Computed values

formula & case & theory & remark & result \\
\hline
cubic BN & S on the N site neighboring a vacant N site, in the lowest form on its migration path & HSE & the pair may not be bound; not checked against measurements & relaxation volume for q = +2, E_F at the VBM 8.4 Å^3; relaxation volume at charge +2, Fermi level at the bottom of the conduction band 9.4 Å^3 \\
zincite (ZnO) & Na on the Zn site neighboring Li in an interstitial position, charge 0, Cs symmetry, local vibrational mode: the highest of 2 & r²SCAN & the structure may be metastable in r2SCAN & mode kinetic energy fraction on the defect Li 0.62; mode kinetic energy fraction on O at 1.86 Å from the defect Li atom (higher value of 2 such neighbors) 0.15; fraction of the mode's kinetic energy on an O atom 1.86 Å from the defect's Li (smaller fraction of 2 such atoms) 0.13; angle between the c axis and the displacement of the defect Li atom 90 deg \\